Simulation summary

- amorphous HfO2 with 6.7 OH/nm², reaction SiPh(OMe)3 → SiPh(OMe)2* + OMe* (SiPh(OMe)3 = trimethoxy(phenyl)silane), 1.19 nm² cell: HSE06-D3(BJ)//r2SCAN+rVV10 (remark: r2SCAN+rVV10 missed its lab check on barriers; a lower path may exist; a proton moves first, over the path's highest saddle; one patch of a glass that a learned potential made) transition-state energy of a proton's move on adsorption (relative to the separated reactants) -1.29 eV